Calculated properties

Within r²SCAN+rVV10, cubic CoAl(110) deposited on TiSi2(010) [Fddd], fit 3 is found to have a work per unit area to separate the interface into two free surfaces of 3.35 J m⁻², a minimum interfacial distance of 2.13 Å and a work function difference (film minus the substrate) of 0.629 eV. Within r²SCAN+rVV10, hexagonal Hf5Al3N(0001) deposited on face-centered cubic Rh(111) is found to have a work per unit area to separate the interface into two free surfaces of 5.20 J m⁻², a minimum interfacial distance of 2.34 Å and a work function difference (film minus the substrate) of -0.662 eV. Within r2SCAN, an Ag3Ni electrode on a-HfO2 (remark: a learned potential made the glass) is found to have a vacuum work function of the electrode cleaved from the insulator of 4.28 eV and an unrelaxed W_sep of 0.785 J m⁻². Nowotny–Juza LiZnP(110) deposited on rhombohedral NaInSe2(11-20), fit 2 was studied in r²SCAN+rVV10, where its work per unit area to separate the interface into two free surfaces equals 1.01 J m⁻², its minimum interfacial distance equals 2.57 Å and its interface dipole Δ equals 0.204 eV. tetragonal ZrS(001) deposited on trigonal CaSb2O6(10-12) was studied in r²SCAN+rVV10 (remark: this method failed a lab check: work of separation), where its work per unit area to separate the interface into two free surfaces equals 1.94 J m⁻². TiN(001) deposited on La2SiO5(100) was studied in r²SCAN+rVV10 (remark: this method failed a lab check: a work of adhesion's change between two substrates), where its reversible work per unit area to separate the interface into two free surfaces equals 1.16 J m⁻², its work of adhesion (limited to the metal's work of cohesion) equals 1.16 J m⁻² and its wetting angle equals 111 degrees. hexagonal CdSe(11-20)/orthorhombic Al2TiO5(011), fit 2 was studied in r²SCAN+rVV10 with HSE06 band edges, where its valence band offset ΔEv (positive if lower in the substrate) equals 1.80 eV and its conduction band offset ΔEc (positive if lower in the substrate) equals -1.46 eV. Within r²SCAN+rVV10, body-centered cubic Na(110) deposited on cubic Fe(110), fit 2 is found to have a work per unit area to separate the interface into two free surfaces of 1.53 J m⁻², a minimum interfacial distance of 2.82 Å and a work function difference (film minus the substrate) of -2.16 eV. Within r²SCAN+rVV10 with HSE06 band edges, the hexagonal Re(0001)/trigonal Sm2O2Se(01-11) contact (remark: this method failed a lab check: a barrier's change between two metals on one substrate; 4f levels left out) is found to have a φBn of 1.10 eV and a φBp of 1.87 eV. Within r²SCAN+rVV10 with HSE06 band edges, P42/mnm CoGa3(001) on P63/mmc YCuO2(11-22) (remark: this method failed a lab check: a barrier's change between two metals on one substrate) is found to have a φBn of 1.53 eV and a φBp of 2.40 eV. Within r²SCAN+rVV10, 3C-Ag(111) deposited on trigonal InSiTe3(0001) (remark: this method failed a lab check: work of separation) is found to have a work per unit area to separate the interface into two free surfaces of 0.775 J m⁻². hexagonal Pm(0001) deposited on rhombohedral KYS2(10-14) was studied in r²SCAN+rVV10 (remark: this method failed a lab check: work of separation), where its work per unit area to separate the interface into two free surfaces equals 0.937 J m⁻². rhombohedral KLaS2(0001)/rhombohedral Al2O3(0001) was studied in r²SCAN+rVV10 with HSE06 band edges, where its valence band offset ΔEv (positive if lower in the substrate) equals 2.32 eV and its conduction band offset ΔEc (positive if lower in the substrate) equals -2.43 eV. Within r²SCAN+rVV10, calcium ferrite-type SrIn2O4(100) deposited on hexagonal InGaO3(0001) is found to have a work per unit area to separate the interface into two free surfaces of 2.23 J m⁻², a minimum interfacial distance of 1.82 Å and an interface dipole Δ of -2.92 eV. P-4m2 Si3Ge(110) [diamond structure (100)] on Fm-3m SrO(100) was studied in r²SCAN+rVV10, where its work per unit area to separate the interface into two free surfaces equals 1.20 J m⁻², its minimum interfacial distance equals 1.69 Å and its interface dipole Δ equals 3.16 eV. Within r²SCAN with hybrid band edges, amorphous Nb0.7Hf0.3O2.35 on 4H-SiC (remark: a learned potential made the glass; this method failed a lab check: barrier for electrons) is found to have an electron barrier height of 0.0710 eV. Within r²SCAN+rVV10, P63/mmc La(0001) on F-43m CdS(110) is found to have a minimum interfacial distance of 2.73 Å and an interface dipole Δ of -1.19 eV. Within r²SCAN+rVV10 with HSE06 band edges, tetragonal LaCuOS(001)/tetragonal BaTiO3(100) is found to have a valence band offset ΔEv (positive if lower in the substrate) of 1.88 eV and a conduction band offset ΔEc (positive if lower in the substrate) of 1.45 eV. cubic CaS(100) deposited on tetragonal Th2N2Te(101), fit 2 was studied in r²SCAN+rVV10, where its work per unit area to separate the interface into two free surfaces equals 0.800 J m⁻², its minimum interfacial distance equals 2.47 Å and its interface dipole Δ equals 0.873 eV. Within r²SCAN+rVV10 with HSE06 band edges, polar orthorhombic ZrO2(100)/K2NiF4-type Ba2ZrS4(001) is found to have a valence band offset ΔEv (positive if lower in the substrate) of -2.02 eV and a conduction band offset ΔEc (positive if lower in the substrate) of 2.12 eV. Within r²SCAN+rVV10, I4/mcm Fe2B(001) on Fm-3m ZrN(100) is found to have a work per unit area to separate the interface into two free surfaces of 2.88 J m⁻², a minimum interfacial distance of 1.53 Å and a work function difference (film minus the substrate) of 3.35 eV. MgCu2-type YNi2(110) deposited on rhombohedral KTbS2(10-14) was studied in r²SCAN+rVV10, where its minimum interfacial distance equals 2.15 Å and its interface dipole Δ equals 1.44 eV. Within r²SCAN+rVV10, trigonal SiTe2(01-11) deposited on triclinic HfZrO4(110) [baddeleyite (110)] (remark: this method failed a lab check: work of separation) is found to have a work per unit area to separate the interface into two free surfaces of 0.794 J m⁻². R-3 MgPSe3(0001) on P-4m2 CdZnTe2(100) [zincblende (110)] was studied in r²SCAN+rVV10, where its work per unit area to separate the interface into two free surfaces equals 0.181 J m⁻², its minimum interfacial distance equals 3.73 Å and its interface dipole Δ equals -0.0796 eV. Within r²SCAN+rVV10 with HSE06 band edges, a ScOBr/MgPSe3 heterobilayer (remark: this method failed a lab check: barrier for holes) is found to have a valence band offset ΔEv (positive if lower in the top layer) of 1.54 eV. Within r²SCAN+rVV10, orthorhombic LaGaO3(001) deposited on bixbyite Gd2O3(110) is found to have a work per unit area to separate the interface into two free surfaces of 1.86 J m⁻², a minimum interfacial distance of 2.24 Å and an interface dipole Δ of 1.75 eV. Within r²SCAN+rVV10, Ca(111) on Mo2C(111) (ζ-Fe2N structure) is found to have a reversible work per unit area to separate the interface into two free surfaces of 2.33 J m⁻², a work of adhesion (limited to the metal's work of cohesion) of 1.12 J m⁻², a wetting angle of 0 degrees and a metal–substrate distance of 1.64 Å. face-centered cubic Pt(100) deposited on hexagonal YCuO2(11-22) was studied in r²SCAN+rVV10, where its minimum interfacial distance equals 2.07 Å and its interface dipole Δ equals 2.12 eV. Within r²SCAN+rVV10, Fm-3m Pb(100) on P42/mnm ZnF2(100) is found to have a minimum interfacial distance of 2.79 Å and an interface dipole Δ of -0.909 eV. Within r²SCAN+rVV10, I4/mmm Gd2BiO2(103) on Fm-3m Cu(100) is found to have a work per unit area to separate the interface into two free surfaces of 1.63 J m⁻², a minimum interfacial distance of 2.03 Å and a work function difference (film minus the substrate) of -0.841 eV. Within r²SCAN+rVV10, orthorhombic TiGe2(001) deposited on hexagonal Ru(0001), fit 4 is found to have a work per unit area to separate the interface into two free surfaces of 4.28 J m⁻², a minimum interfacial distance of 2.43 Å and a work function difference (film minus the substrate) of -0.774 eV. Within r²SCAN+rVV10 with HSE06 band edges, trigonal Ac2O3(0001)/rhombohedral Al2O3(0001) is found to have a valence band offset ΔEv (positive if lower in the substrate) of 1.15 eV and a conduction band offset ΔEc (positive if lower in the substrate) of -2.17 eV.